Computed values

Q: What does WC give for Pb₃ZrTi₂O₉ (Pmm2, no. 25)?
A: The E_form is -2.53 eV atom⁻¹.

Task: estimate the PBEsol result for ordered GaSe₀.₂₅S₀.₇₅ (P3m1, no. 156) (remark: doubtful).
Answer: effective mass of electrons 0.17 m0

Q: What does PBE give for ZrHfH4 (C2/m)?
A: The average of the 8 shortest interatomic distances from the Hf site is 2.052 Å.

Task: estimate the r2SCAN result for PbZnTe₂ (R3̄m, no. 166).
Answer: electronic density of states near the Fermi level (within about 0.2 eV) 0.102 states/eV per atom

Task: estimate the SevenNet-0 (machine-learned potential) result for Mg₂HfZrO₆ (P4/mmm, no. 123) (remark: without LO-TO splitting).
Answer: top zone-centre optical mode 842 cm-1

Task: estimate the GFN1-xTB (tight binding) result for GeSi4C5 (R3m).
Answer: calculated minimum vertical band gap 3.340 eV

Task: estimate the SCAN result for ZrTiTa₂Si₂ (Amm2, no. 38) (at 12 GPa).
Answer: electronic density of states near the Fermi level (within about 0.2 eV) 0.726 states/eV per atom

Q: What does MACE-MPA-0 (machine-learned potential) give for HfZr3O8 (P-4m2)?
A: The V/N is 11.6 Å³/atom.

Q: What does HSE06 give for SnGeSSe (Pmc2₁, no. 26) (+1.5% uniaxial strain along [001])?
A: The calculated energy band gap is 1.17 eV.

Q: What does PBE+D3(BJ) give for ZrSe₂ (P3̄m1, no. 164) (-2% uniaxial strain along [1-100])?
A: The average Poisson strain is 0.311 %.

Task: estimate the PBE result for NbVO₄ (Cmmm, no. 65).
Answer: magnetization M 0.32 μB per atom

Task: estimate the rSCAN result for ZrMo₃Fe₃Ge₆ (Cmm2, no. 35) (remark: not the ground state).
Answer: magnetization M 0.61 μB per atom